α-cristobalite SiO$_2$(101) with 4.9 F atoms per nm², ligand transfer F* + SiHCl(CH3)2 → H* + SiFCl(CH3)2, which hands H to a top Si atom (originally bonded to 3 O and 1 F), surface unit cell of 1.63 nm²; ωB97M-V//r²SCAN+rVV10 (remark: not checked against measurements); binding energy of the reactant on the surface before reaction (negative if bound): -0.41 eV; overall reaction energy, separated reactants to separated products: -0.03 eV; energy of reaction from the isolated reactants to the adsorbed products, without desorption: -0.47 eV; product desorption energy: 0.44 eV
clean Ge(111)-(2×2) adatom reconstruction, reaction Si3H8(g) → Si2H5* + SiH3* (dissociative adsorption; Si2H5 goes to the Ge rest atom and SiH3 to the Ge adatom) at an adatom and the nearest rest atom (bare Ge and bare Ge), surface cell area 1.66 nm²; r²SCAN+rVV10 (remark: not checked against measurements); pre-reaction adsorption energy, negative when bound: -0.46 eV; E(product) − E(separated reactants): -1.43 eV
Si(111) with a monolayer of hydrogen (one H bound to each top Si), reaction Si-H* + Ti(NMe2)4 → Si-Ti(NMe2)3* + HNMe2 (ligand exchange on a hydrogen-ended surface), 1.15 nm² surface cell; HSE06-D3(BJ)//r²SCAN+rVV10 (remark: not checked against measurements); reactant E$_{ad}$ (negative for exothermic adsorption): -0.69 eV; overall reaction energy ΔE (isolated reactants → isolated products): -0.26 eV